Computed values

Within optB88-vdW//r2SCAN+rVV10, the reaction [CHO2]* + MoCl5 → Cl* + [CHO2]MoCl4 at a full inhibitor layer of HCOOH (bound by HCOOH + OH* → CHO2* + H2O; 4.1 per nm²) on amorphous SiO2 surface with an OH density of 4.1 nm⁻² (1.45 nm² periodic slab model) (remark: not checked against measurements; one patch of a glass that a learned potential made; the slab has a lower form) is found to have a reaction energy (from the separated reactants to the adsorbed products) of -0.61 eV and a reaction energy (from the separated reactants to the separated products) of 0.09 eV.

the conversion of the SiHOC(CH3)(CHC(CH3)(O)) adsorbate to acetylacetonate and SiH adspecies at the Si-terminated (011) face of IrSi (Miller indices for a unit cell with b < a < c) (acac: acetylacetonate) was studied in optB88-vdW//rev-vdW-DF2 (remark: not checked against measurements), where its reaction energy (each species adsorbed separately) equals 0.95 eV.